compound  case  functional  remark  overall barrier to wall passage through the defect, lower-barrier direction [eV]  highest overall energy barrier for domain-wall motion past the defect in the harder direction [eV]
Y dopant on the Hf site at the 180° (010) domain wall in orthorhombic Pca2_1 Hf0.5Zr0.5O2  tetragonal pattern kept, polar layers in register, cations ordered in planes alternating along c, -2% biaxial strain across the polar axis, charge -1, defect at (0, 0, 0) of the non-polar parent cell, one defect per 53 Å² of wall, wall moving with O staying in its cation tetrahedron  PBEsol on r2SCAN+rVV10 geometries  not checked against measurements; the wall slides freely from some places; uncorrected for its images' field, which can attract the wall  0.452  0.526
substitutional La on the Hf site with a paired O vacancy at the 180° domain boundary on the (100) plane in polar Pca2₁ HfO2  tetragonal component reversed, polar layers kept in register, charge +1, sites (0, 0, 0) and (-0.25, -0.25, 0.25) in fractional coordinates of the non-polar parent cell, O site coordination 3, 51 Å² of wall for each defect, switching path with O crossing the cation plane  r2SCAN+rVV10  not checked against measurements; the wall slides freely from some places; a well on the path isn't counted; uncorrected for its images' field, which can attract the wall  1.171  1.303
Si dopant on the Hf site at the 180° (010) domain wall in orthorhombic Pca2_1 Hf0.5Zr0.5O2  tetragonal pattern kept, polar layers in register, cations ordered in planes alternating along c, -1% biaxial strain across the polar axis, charge 0, defect at (0, 0, 0) of the non-polar parent cell, one defect per 53 Å² of wall, wall moving with O staying in its cation tetrahedron  r2SCAN+rVV10  not checked against measurements; the wall slides freely from some places; an upper bound  1.028  1.029